{"compound": "MgCrN2", "space_group": "P63/mmc", "method": "r²SCAN", "elastic tensor component C11 [GPa]": 453, "elastic tensor component C12 [GPa]": 72.8, "elastic tensor component C13 [GPa]": 71.2, "elastic tensor component C33 [GPa]": 576, "elastic tensor component C44 [GPa]": 185}
{"compound": "Ag3Cd4", "space_group": "Immm", "method": "r²SCAN", "orbital-resolved DOS at E_F for Ag 4d (eV⁻¹ per Ag atom)": 0.025, "orbital-resolved DOS at E_F for Cd 4d (eV⁻¹ per Cd atom)": 0.004}
{"compound": "ordered Fe3Ga0.5Al0.5", "space_group": "P4/mmm", "method": "r²SCAN", "ω_p [eV]": 3.72, "RMS Fermi velocity [×10⁵ m/s]": 4.01, "product of electrical resistivity ρ and carrier mean free path λ [×10⁻¹⁶ Ω m²]": 16.1, "minimum plasma frequency [eV]": 3.53, "Drude plasma energy (maximum over directions) [eV]": 3.81, "ρλ along the most favorable axis [×10⁻¹⁶ Ω m²]": 15.1}
{"compound": "DyFeGe2", "space_group": "P21/m", "method": "r²SCAN", "ω_p [eV]": 2.87, "RMS Fermi velocity [×10⁵ m/s]": 3.47, "product of electrical resistivity ρ and carrier mean free path λ [×10⁻¹⁶ Ω m²]": 22.0, "minimum plasma frequency [eV]": 1.84, "Drude plasma energy (maximum over directions) [eV]": 3.87, "ρλ along the most favorable axis [×10⁻¹⁶ Ω m²]": 12.2}
{"compound": "La4Bi2SbN2", "space_group": "C2/m", "method": "r²SCAN+rVV10", "total DOS at the Fermi energy calculated with SOC [per eV per atom]": 0.18}
{"compound": "Ti4Mn3Fe", "space_group": "P4/mmm", "method": "r²SCAN", "net magnetization [T]": 0.30, "spin polarisation at the Fermi level [%]": -70}
{"compound": "Y3Ge2S", "space_group": "Immm", "method": "r²SCAN", "bare conduction-electron plasma energy E_p [eV]": 3.52, "minimum Drude plasma frequency over polarization directions [eV]": 2.77, "lowest-energy plasmon [eV]": 15.89, "solar-weighted absorptance of an optically thick sample [%]": 55, "light transmittance τ_v of a 10 nm layer [%]": 48, "spectral extent of optical hyperbolicity [eV]": 0.00}
{"compound": "Ca2LaSbO6", "space_group": "R-3", "method": "r²SCAN", "electron occupation of the 5p subshell per antimony atom": 1.1, "normalized first moment of the occupied Sb 5p projected density of states about the VBM [eV]": -3.70, "electron occupation of the 2p subshell per oxygen atom": 5.1, "normalized first moment of the occupied O 2p projected density of states about the VBM [eV]": -1.46}